## Ta2AlC (R3m)
DFT (r2SCAN) results
mean Bader basin volume (Ta): 15.0 Å³
mean Bader basin volume (Al): 16.4 Å³
mean Bader basin volume (C): 10.6 Å³

## Y2Ir3Ge (yttrium iridium germanide) (#166)
DFT (r2SCAN) results
mean Bader basin volume (Y): 14.1 Å³
mean Bader basin volume (Ir): 21.4 Å³
mean Bader basin volume (Ge): 14.5 Å³

## Ti2NbNi2 (P4/mbm)
DFT (r2SCAN) results
mean Bader basin volume (Ti): 10.3 Å³
mean Bader basin volume (Nb): 18.8 Å³
mean Bader basin volume (Ni): 16.5 Å³

## Sr2Ag2BiAs (strontium silver bismuth arsenide) (#187)
r2SCAN+rVV10 results
mean Bader basin volume (Sr): 20.0 Å³
mean Bader basin volume (Ag): 25.5 Å³
mean Bader basin volume (Bi): 38.2 Å³
mean Bader basin volume (As): 33.4 Å³

## intermetallic MgHfPt (#62)
DFT (r2SCAN) results
mean Bader basin volume (Mg): 6.2 Å³
mean Bader basin volume (Hf): 15.4 Å³
mean Bader basin volume (Pt): 34.9 Å³

## CuSi64 (copper silicide) (#166)
DFT (r2SCAN) results
mean Bader basin volume (Cu): 13.5 Å³
mean Bader basin volume (Si): 20.1 Å³

## SrSn8 (I4/mmm)
DFT (r2SCAN) results
mean Bader basin volume (Sr): 21.1 Å³
mean Bader basin volume (Sn): 29.6 Å³

## Li2SrPbCl6 (lithium strontium lead chloride) (#146)
r2SCAN+rVV10 results
mean Bader basin volume (Li): 3.6 Å³
mean Bader basin volume (Sr): 19.8 Å³
mean Bader basin volume (Pb): 25.0 Å³
mean Bader basin volume (Cl): 30.8 Å³

## Mg4Ir2B3 (magnesium iridium boride) (#12)
DFT (r2SCAN) results
mean Bader basin volume (Mg): 6.1 Å³
mean Bader basin volume (Ir): 32.8 Å³
mean Bader basin volume (B): 12.7 Å³

## CsPuSiS4 (P-1)
r2SCAN+rVV10 results
mean Bader basin volume (Cs): 37.8 Å³
mean Bader basin volume (Pu): 20.4 Å³
mean Bader basin volume (Si): 5.4 Å³
mean Bader basin volume (S): 31.3 Å³

## Sr4Al3Si (strontium aluminum silicide) (#25)
DFT (r2SCAN) results
mean Bader basin volume (Sr): 23.5 Å³
mean Bader basin volume (Al): 39.2 Å³
mean Bader basin volume (Si): 45.5 Å³

## Hf4CuP (hafnium copper phosphide) (#124)
DFT (r2SCAN) results
mean Bader basin volume (Hf): 17.8 Å³
mean Bader basin volume (Cu): 18.0 Å³
mean Bader basin volume (P): 19.3 Å³

## Ca2 Co1 Fe3 O12 Sr2 (#6)
r2SCAN+U results
mean Bader basin volume (Sr): 14.7 Å³
mean Bader basin volume (Ca): 11.5 Å³
mean Bader basin volume (Co): 6.9 Å³
mean Bader basin volume (Fe): 6.7 Å³
mean Bader basin volume (O): 11.9 Å³

## ZrRh2Pt8 (C2/m)
DFT (r2SCAN) results
mean Bader basin volume (Zr): 11.0 Å³
mean Bader basin volume (Rh): 13.9 Å³
mean Bader basin volume (Pt): 16.4 Å³

## Rb4ThPu3Se8 (rubidium thorium plutonium selenide) (#166)
r2SCAN+rVV10 results
mean Bader basin volume (Rb): 28.7 Å³
mean Bader basin volume (Th): 22.4 Å³
mean Bader basin volume (Pu): 22.8 Å³
mean Bader basin volume (Se): 38.6 Å³

## Br2 Gd1 S2 (#2)
r2SCAN+rVV10 results
mean Bader basin volume (Gd): 16.5 Å³
mean Bader basin volume (S): 27.6 Å³
mean Bader basin volume (Br): 39.2 Å³